- amorphous phase of In-Ga-Zn-O with 1:4:1 cation stoichiometry, In atom (bonded to 6 O; 3.82 Å from the defect) at an O vacancy (charge 0; the missing O was bonded to 1 In, 1 Ga and 2 Zn; nearest metals Zn at 1.7 Å, In at 1.7 Å, Zn at 1.8 Å, Ga at 2.4 Å and Ga at 3.6 Å): HSE06 on r2SCAN geometries (remark: such values missed their lab check, which had only other elements; a learned potential made the glass) ¹¹⁵In NMR quadrupolar coupling parameter C_Q 288 MHz